DFT results

Cl on S's site beside a vacancy of S in the same plane in free-standing monolayer 2H-WS2 by rev-vdW-DF2 (remark: not checked against measurements) → pair binding energy (isolated defects minus complex) for neutral pair from neutral constituents 0.51 eV
free-standing 2H-WSe2 monolayer containing Sn_W beside V_Se by r²SCAN+rVV10 (remark: not checked against measurements) → pair binding energy (isolated defects minus complex) for neutral pair from neutral constituents 1.23 eV